Relaxed structures from a DFT study of Ge on Al's site at the Sb core of the 90° Shockley partial in AlSb (F-43m)

They can include metastable forms and reference structures, such as a clean host or a free molecule. Learned potentials proposed many of the starting structures, and made any amorphous part.

The defect in the dipole's cell (Al287GeSb288, charge -1), relaxed in r2SCAN:
576
Lattice="21.3824 -21.4636 0.0156 23.9224 21.4636 -0.0279 0 0 17.4789" pbc="T T T"
Al 24.737 -17.436 0.015
Sb 24.628 -14.758 0.011
Al 19.569 -13.875 0.009
Al 27.116 -13.816 0.006
Sb 11.95 -11.209 0.015
Sb 19.55 -11.191 0.01
Sb 27.089 -11.152 0.006
Al 22.08 -10.293 0.009
Sb 22.125 -7.613 0.013
Sb 29.625 -7.61 0.007
Al 9.376 -6.672 0.017
Al 17.093 -6.707 0.004
Al 24.65 -6.708 0.011
Al 32.137 -6.749 0.023
Sb 32.214 -4.081 0.039
Sb 39.486 -4.144 0.008
Sb 9.284 -3.992 0.019
Sb 17.229 -4.028 0
Sb 24.779 -4.03 0.015
Al 4.18 -3.12 0.011
Al 19.796 -3.14 0.008
Al 27.302 -3.116 0.013
Sb 20.164 -0.478 0.005
Sb 27.608 -0.445 0.009
Al 22.69 0.449 -0.002
Al 1.238 0.45 0.02
Al 30.132 0.486 -0.004
Sb 38.519 3.018 -0.005
Sb 23.015 3.115 0.008
Sb 30.589 3.132 0.022
Sb 15.63 3.257 -0.002
Al 25.547 4.035 0.014
Al 18.123 4.071 0.009
Sb 33.288 6.649 0.029
Sb 18.2 6.725 0.01
Sb 25.678 6.711 0.007
Al 35.846 7.534 -0.004
Al 20.701 7.605 0.005
Al 28.211 7.609 0.015
Sb 13.211 10.254 -0.014
Sb 20.729 10.27 0.004
Sb 28.26 10.289 0.003
Al 15.721 11.104 0.028
Al 23.23 11.181 -0.004
Al 30.794 11.18 0.013
Sb 23.194 13.855 -0.011
Sb 30.773 13.864 -0.005
Al 18.185 14.664 -0.003
Al 25.701 14.758 -0.013
Sb 25.591 17.433 -0.024
Al 34.711 -3.207 0.135
Sb 3.789 -0.454 0.093
Al 8.664 0.431 0.063
Al 33.192 3.946 0.091
Sb 15.7 13.756 0.068
Sb 35.203 -0.573 0.306
Al 15.098 0.667 0.326
Al 12.733 0.659 1.409
Sb 13.329 -3.9 2.022
Al 13.266 -6.608 2.117
Sb 37.804 -0.621 2.109
Sb 31.311 -0.488 2.146
Al 42.771 0.45 2.12
Sb 11.932 3.168 2.062
Al 7.062 4.08 2.142
Al 9.472 7.641 2.124
Sb 18.456 -18.344 2.175
Al 20.972 -17.435 2.189
Sb 20.856 -14.76 2.19
Sb 28.362 -14.721 2.173
Al 15.737 -13.909 2.195
Al 23.372 -13.864 2.192
Sb 15.744 -11.203 2.188
Sb 23.338 -11.187 2.191
Sb 30.83 -11.17 2.171
Al 18.284 -10.293 2.198
Al 25.848 -10.279 2.194
Al 33.351 -10.347 2.184
Al 10.695 -10.248 2.205
Sb 33.347 -7.699 2.188
Sb 18.332 -7.603 2.206
Sb 25.883 -7.607 2.195
Sb 10.712 -7.53 2.196
Al 20.877 -6.714 2.201
Al 28.397 -6.718 2.19
Sb 5.501 -3.993 2.204
Sb 21.013 -4.033 2.211
Sb 28.499 -4.043 2.192
Al 31.009 -3.161 2.202
Al 38.29 -3.22 2.199
Al 15.976 -3.077 2.166
Al 23.556 -3.122 2.202
Al 8.027 -3.041 2.243
Sb 23.86 -0.452 2.212
Al 19.047 0.431 2.23
Al 26.395 0.476 2.193
Sb 4.603 3.117 2.182
Sb 19.29 3.105 2.196
Sb 26.795 3.137 2.204
Al 37.153 3.857 2.182
Al 21.797 4.015 2.2
Al 29.362 4.029 2.226
Al 14.377 4.146 2.154
Sb 37.119 6.586 2.176
Sb 21.923 6.69 2.191
Sb 29.481 6.711 2.203
Sb 14.445 6.789 2.188
Al 16.961 7.595 2.195
Al 24.434 7.609 2.194
Al 32.043 7.567 2.23
Sb 16.976 10.249 2.207
Sb 24.482 10.288 2.185
Sb 32.085 10.274 2.197
Al 19.473 11.146 2.189
Al 27.001 11.197 2.187
Sb 19.44 13.81 2.186
Sb 26.982 13.877 2.177
Al 21.925 14.736 2.173
Al 29.507 14.788 2.182
Sb 21.811 17.408 2.158
Al 24.295 18.327 2.155
Sb 23.924 20.996 2.15
Al 35.834 -6.812 2.265
Sb 35.822 -4.158 2.343
Sb 16.551 -0.456 2.264
Al 5.11 0.462 2.25
Sb 34.506 3.004 2.267
Sb 7.711 -0.367 2.413
Al 33.845 0.374 2.419
Sb 12.773 -0.41 3.941
Al 39.049 0.44 4.218
Sb 14.51 -7.529 4.341
Al 12.171 -3.008 4.266
Sb 41.601 -0.467 4.313
Al 1.246 0.458 4.343
Al 30.123 0.452 4.306
Sb 15.543 3.106 4.319
Sb 38.566 3.092 4.347
Al 41.095 4.02 4.336
Al 10.732 4.122 4.27
Sb 10.716 6.779 4.297
Sb 25.572 17.424 4.343
Al 20.571 18.325 4.345
Sb 22.24 -18.338 4.374
Al 24.742 -17.436 4.381
Sb 17.066 -14.763 4.372
Sb 24.622 -14.764 4.377
Al 19.593 -13.865 4.377
Al 27.122 -13.864 4.373
Sb 11.958 -11.196 4.385
Sb 19.566 -11.185 4.377
Sb 27.077 -11.197 4.375
Al 22.092 -10.291 4.378
Al 29.581 -10.32 4.362
Al 14.486 -10.241 4.364
Sb 29.582 -7.667 4.373
Sb 22.137 -7.613 4.379
Al 32.102 -6.877 4.372
Al 17.075 -6.667 4.389
Al 24.657 -6.704 4.379
Al 9.458 -6.548 4.387
Sb 32.109 -4.243 4.36
Sb 39.508 -4.114 4.383
Sb 17.174 -3.979 4.402
Sb 24.789 -4.029 4.381
Sb 9.489 -3.814 4.393
Al 4.153 -3.128 4.375
Al 19.766 -3.118 4.396
Al 27.312 -3.123 4.377
Sb 3.777 -0.458 4.368
Sb 27.605 -0.452 4.369
Al 15.273 0.418 4.42
Al 22.69 0.45 4.436
Sb 23.025 3.117 4.389
Sb 30.652 3.096 4.4
Sb 8.236 3.259 4.361
Al 18.047 3.994 4.371
Al 25.556 4.039 4.389
Sb 33.317 6.623 4.424
Sb 18.166 6.666 4.376
Sb 25.692 6.72 4.378
Al 13.211 7.647 4.369
Al 20.671 7.57 4.372
Al 28.225 7.629 4.382
Al 35.866 7.551 4.365
Sb 20.715 10.24 4.367
Sb 13.207 10.295 4.375
Sb 28.287 10.317 4.37
Al 15.726 11.119 4.388
Al 23.214 11.167 4.367
Al 30.826 11.229 4.372
Sb 15.713 13.77 4.409
Sb 23.184 13.842 4.357
Sb 30.841 13.934 4.36
Al 18.195 14.688 4.374
Al 25.689 14.751 4.356
Al 34.547 -3.304 4.534
Sb 20.14 -0.456 4.479
Al 33.288 3.907 4.468
Al 8.826 0.67 4.696
Sb 34.074 -0.675 4.985
Al 11.185 0.655 5.784
Sb 31.453 -0.643 6.335
Sb 37.987 -0.506 6.434
Sb 11.905 3.17 6.438
Sb 15.771 -11.16 6.545
Sb 30.832 -11.176 6.547
Al 13.262 -6.605 6.547
Sb 13.318 -3.896 6.542
Al 30.997 -3.268 6.538
Al 38.251 -3.192 6.537
Al 42.844 0.466 6.488
Al 14.398 4.04 6.516
Sb 14.428 6.709 6.537
Sb 37.19 6.69 6.549
Al 9.477 7.628 6.499
Al 19.47 11.122 6.55
Al 26.994 11.187 6.55
Sb 19.453 13.784 6.539
Sb 26.97 13.864 6.54
Al 21.932 14.737 6.542
Al 29.493 14.766 6.537
Sb 21.831 17.413 6.527
Al 24.315 18.335 6.534
Sb 24.005 21.014 6.527
Sb 18.462 -18.336 6.558
Al 20.979 -17.435 6.565
Sb 20.861 -14.758 6.566
Sb 28.357 -14.715 6.575
Al 15.795 -13.851 6.557
Al 23.376 -13.866 6.567
Sb 23.337 -11.189 6.566
Al 18.311 -10.275 6.561
Al 25.847 -10.286 6.559
Al 33.342 -10.318 6.577
Al 10.697 -10.242 6.568
Sb 33.341 -7.667 6.584
Sb 18.356 -7.594 6.558
Sb 25.877 -7.615 6.565
Sb 10.711 -7.529 6.569
Al 35.854 -6.846 6.612
Al 20.899 -6.708 6.566
Al 28.392 -6.743 6.562
Sb 28.479 -4.076 6.566
Sb 5.473 -4.023 6.552
Sb 21.04 -4.033 6.565
Al 7.987 -3.064 6.558
Al 23.587 -3.121 6.573
Al 15.931 -3.044 6.61
Sb 23.959 -0.457 6.592
Al 18.823 0.441 6.644
Al 4.89 0.451 6.6
Al 26.494 0.474 6.587
Sb 4.59 3.127 6.559
Sb 19.257 3.099 6.564
Sb 26.816 3.142 6.57
Al 21.776 4.006 6.562
Al 29.38 4.029 6.56
Al 37.284 4 6.56
Al 7.061 4.088 6.572
Sb 21.912 6.684 6.558
Sb 29.488 6.714 6.563
Al 16.937 7.571 6.556
Al 24.425 7.603 6.556
Al 32.042 7.592 6.577
Sb 16.966 10.232 6.565
Sb 24.476 10.28 6.551
Sb 32.084 10.293 6.558
Sb 35.83 -4.196 6.661
Sb 7.38 -0.444 6.651
Sb 34.742 3.069 6.655
Sb 16.214 -0.372 6.783
Al 35.531 0.48 6.885
Sb 11.15 -0.434 8.297
Al 11.799 -3.032 8.627
Al 39.18 0.432 8.595
Al 10.742 4.106 8.636
Sb 17.067 -14.753 8.75
Al 27.119 -13.813 8.748
Sb 27.094 -11.148 8.748
Al 14.5 -10.268 8.736
Al 29.606 -10.272 8.732
Sb 14.545 -7.574 8.71
Sb 29.635 -7.603 8.748
Al 17.102 -6.697 8.746
Sb 39.511 -4.151 8.685
Sb 17.236 -4.02 8.743
Sb 41.687 -0.476 8.684
Sb 27.836 -0.448 8.707
Al 30.46 0.449 8.684
Al 22.708 0.451 8.747
Sb 8.298 3.122 8.726
Sb 23.016 3.119 8.746
Sb 30.702 3.119 8.718
Sb 38.581 3.074 8.745
Sb 15.625 3.258 8.737
Al 25.549 4.037 8.742
Al 41.104 4.028 8.729
Al 18.116 4.076 8.748
Sb 18.195 6.73 8.745
Sb 25.679 6.713 8.743
Sb 10.707 6.761 8.683
Al 13.212 7.61 8.722
Al 20.697 7.606 8.742
Al 28.212 7.612 8.739
Al 35.873 7.573 8.733
Sb 13.208 10.264 8.734
Sb 20.729 10.269 8.739
Sb 28.26 10.291 8.737
Al 23.229 11.183 8.736
Al 30.794 11.186 8.74
Sb 23.197 13.856 8.729
Sb 30.772 13.869 8.73
Al 18.201 14.654 8.713
Al 25.704 14.761 8.729
Sb 25.596 17.436 8.721
Al 20.571 18.306 8.708
Sb 22.239 -18.338 8.758
Al 24.738 -17.433 8.759
Sb 24.631 -14.755 8.754
Al 19.596 -13.856 8.754
Sb 11.96 -11.179 8.758
Sb 19.567 -11.173 8.753
Al 22.095 -10.28 8.753
Sb 22.142 -7.6 8.757
Al 9.376 -6.67 8.757
Al 24.669 -6.696 8.756
Al 32.148 -6.737 8.768
Sb 32.216 -4.059 8.769
Sb 9.282 -3.99 8.759
Sb 24.816 -4.016 8.76
Al 4.185 -3.118 8.755
Al 19.804 -3.133 8.753
Al 27.352 -3.105 8.757
Sb 3.804 -0.451 8.842
Sb 20.177 -0.472 8.751
Al 8.659 0.432 8.803
Al 1.258 0.457 8.78
Al 33.31 3.951 8.784
Sb 33.325 6.657 8.753
Al 15.724 11.101 8.752
Sb 15.711 13.753 8.774
Al 34.75 -3.29 8.904
Al 15.09 0.668 9.066
Sb 35.316 -0.674 9.329
Al 12.726 0.659 10.149
Sb 37.923 -0.707 10.642
Sb 13.328 -3.898 10.762
Sb 11.93 3.168 10.801
Sb 18.467 -18.336 10.941
Al 20.983 -17.428 10.945
Sb 20.862 -14.753 10.939
Sb 28.362 -14.718 10.915
Al 15.751 -13.895 10.936
Al 23.378 -13.856 10.937
Sb 15.751 -11.191 10.93
Sb 23.349 -11.178 10.935
Sb 30.828 -11.166 10.916
Al 18.292 -10.285 10.939
Al 25.859 -10.266 10.937
Al 33.342 -10.335 10.934
Al 10.696 -10.241 10.948
Sb 33.338 -7.683 10.947
Sb 18.341 -7.595 10.947
Sb 25.905 -7.592 10.939
Sb 10.712 -7.525 10.939
Al 20.887 -6.706 10.942
Al 28.421 -6.696 10.935
Al 13.267 -6.604 10.86
Sb 5.501 -3.994 10.947
Sb 28.551 -4.017 10.944
Al 38.295 -3.347 10.888
Al 15.974 -3.075 10.906
Al 23.581 -3.114 10.939
Sb 23.943 -0.448 10.928
Al 26.517 0.462 10.883
Al 42.801 0.462 10.899
Sb 4.603 3.118 10.926
Sb 19.288 3.11 10.932
Sb 26.816 3.133 10.913
Al 37.179 3.89 10.927
Al 21.795 4.021 10.934
Al 29.381 4.02 10.9
Al 7.062 4.082 10.885
Al 14.375 4.146 10.894
Sb 37.134 6.61 10.915
Sb 21.92 6.695 10.929
Sb 29.489 6.706 10.914
Sb 14.445 6.788 10.927
Al 9.471 7.644 10.867
Al 16.96 7.596 10.932
Al 24.432 7.612 10.928
Al 32.043 7.586 10.934
Sb 16.975 10.249 10.939
Sb 24.481 10.289 10.924
Sb 32.084 10.288 10.923
Al 19.474 11.14 10.923
Al 27.001 11.197 10.923
Sb 19.444 13.802 10.911
Sb 26.982 13.877 10.918
Al 21.928 14.733 10.913
Al 29.507 14.787 10.921
Sb 21.815 17.405 10.9
Al 24.299 18.327 10.902
Sb 23.942 20.999 10.914
Al 35.857 -6.901 11
Sb 21.031 -4.025 10.95
Al 31.072 -3.129 10.967
Al 8.027 -3.042 10.985
Sb 16.547 -0.454 11
Sb 31.5 -0.463 10.976
Al 19.041 0.436 10.964
Al 5.113 0.463 11.002
Sb 34.531 3.087 11.028
Sb 35.845 -4.268 11.087
Sb 7.713 -0.367 11.157
Al 34.024 0.47 11.333
Sb 12.771 -0.41 12.68
Al 12.169 -3.008 13.007
Sb 41.503 -0.481 13.021
Al 38.891 0.361 12.989
Al 10.732 4.12 13.011
Sb 10.716 6.776 13.037
Sb 22.249 -18.336 13.125
Al 24.75 -17.428 13.127
Sb 17.039 -14.792 13.118
Sb 24.631 -14.754 13.121
Al 19.574 -13.88 13.122
Al 27.13 -13.847 13.115
Sb 11.957 -11.204 13.128
Sb 19.558 -11.197 13.119
Sb 27.094 -11.174 13.117
Al 22.088 -10.294 13.119
Al 29.599 -10.282 13.106
Al 14.482 -10.248 13.107
Sb 22.141 -7.615 13.12
Sb 29.622 -7.615 13.122
Sb 14.509 -7.534 13.082
Al 32.138 -6.774 13.136
Al 17.073 -6.67 13.129
Al 24.664 -6.698 13.12
Al 9.457 -6.548 13.129
Sb 39.51 -4.151 13.106
Sb 17.174 -3.98 13.139
Sb 24.809 -4.022 13.12
Sb 9.488 -3.815 13.134
Al 4.151 -3.131 13.12
Al 19.766 -3.117 13.127
Al 27.337 -3.11 13.122
Sb 3.777 -0.461 13.119
Sb 27.662 -0.44 13.109
Al 22.706 0.449 13.134
Al 1.247 0.458 13.106
Al 30.185 0.503 13.07
Sb 38.514 3.029 13.096
Sb 15.545 3.106 13.057
Sb 23.031 3.118 13.114
Sb 30.601 3.15 13.12
Sb 8.237 3.257 13.101
Al 18.048 3.999 13.109
Al 25.565 4.034 13.104
Al 41.058 3.987 13.093
Sb 18.165 6.672 13.116
Sb 25.695 6.715 13.106
Sb 33.289 6.683 13.146
Al 35.855 7.541 13.108
Al 13.21 7.642 13.108
Al 20.671 7.574 13.113
Al 28.229 7.621 13.102
Sb 20.711 10.246 13.11
Sb 13.207 10.289 13.113
Sb 28.287 10.31 13.102
Al 15.732 11.092 13.134
Al 23.213 11.165 13.108
Al 30.824 11.227 13.107
Sb 23.181 13.84 13.101
Sb 30.841 13.932 13.099
Al 18.2 14.656 13.105
Al 25.687 14.747 13.099
Sb 25.569 17.421 13.09
Al 20.559 18.319 13.079
Sb 32.201 -4.108 13.151
Sb 20.15 -0.455 13.198
Al 15.271 0.419 13.158
Al 33.192 3.994 13.172
Sb 15.722 13.734 13.164
Al 34.699 -3.276 13.283
Al 8.829 0.668 13.439
Sb 35.166 -0.64 13.531
Al 11.187 0.654 14.525
Sb 37.844 -0.647 15.199
Al 42.753 0.44 15.222
Sb 11.908 3.169 15.177
Al 9.476 7.625 15.237
Sb 18.446 -18.352 15.299
Al 20.966 -17.442 15.305
Sb 20.853 -14.764 15.307
Sb 28.358 -14.715 15.314
Al 15.722 -13.93 15.299
Al 23.371 -13.865 15.306
Sb 15.736 -11.22 15.284
Sb 23.34 -11.186 15.305
Sb 30.828 -11.179 15.286
Al 18.28 -10.31 15.299
Al 25.852 -10.272 15.298
Al 33.336 -10.327 15.311
Al 10.694 -10.248 15.31
Sb 33.335 -7.679 15.324
Sb 18.339 -7.621 15.295
Sb 25.892 -7.598 15.305
Sb 10.71 -7.533 15.309
Al 20.883 -6.723 15.3
Al 28.408 -6.702 15.305
Al 13.261 -6.608 15.287
Sb 5.473 -4.029 15.293
Sb 21.026 -4.045 15.297
Sb 28.522 -4.024 15.315
Sb 13.318 -3.899 15.28
Al 38.263 -3.284 15.286
Al 31.047 -3.158 15.331
Al 7.987 -3.067 15.299
Al 23.571 -3.128 15.3
Al 15.931 -3.045 15.346
Sb 23.923 -0.463 15.306
Sb 31.3 -0.465 15.285
Al 4.896 0.449 15.343
Al 26.442 0.48 15.29
Sb 4.596 3.126 15.299
Sb 19.263 3.099 15.299
Sb 26.791 3.144 15.303
Al 37.129 3.805 15.302
Al 14.401 4.036 15.255
Al 21.785 4.004 15.295
Al 7.064 4.088 15.312
Al 29.342 4.051 15.31
Sb 37.1 6.55 15.288
Sb 14.432 6.704 15.275
Sb 21.916 6.682 15.296
Sb 29.472 6.728 15.302
Al 16.94 7.569 15.303
Al 24.431 7.596 15.293
Al 32.024 7.605 15.326
Sb 16.967 10.228 15.32
Sb 24.477 10.274 15.29
Sb 32.076 10.3 15.302
Al 19.468 11.127 15.297
Al 26.997 11.177 15.288
Sb 19.442 13.791 15.295
Sb 26.97 13.856 15.28
Al 21.923 14.737 15.284
Al 29.493 14.759 15.279
Sb 21.811 17.413 15.27
Al 24.296 18.335 15.273
Sb 23.944 21.01 15.26
Al 35.852 -6.891 15.368
Sb 35.833 -4.261 15.442
Sb 7.383 -0.446 15.394
Al 18.83 0.44 15.369
Sb 34.435 2.999 15.367
Sb 16.218 -0.373 15.516
Ge 33.859 0.327 15.603
Sb 11.155 -0.434 17.037
Sb 14.539 -7.589 17.446
Al 11.801 -3.034 17.366
Sb 41.56 -0.489 17.404
Al 10.744 4.104 17.375
Sb 10.708 6.758 17.42
Sb 22.239 -18.343 17.489
Sb 17.036 -14.785 17.484
Al 14.487 -10.288 17.472
Al 29.601 -10.277 17.47
Al 38.985 0.353 17.453
Sb 8.301 3.121 17.464
Al 41.048 3.994 17.454
Al 13.215 7.603 17.457
Al 20.546 18.307 17.453
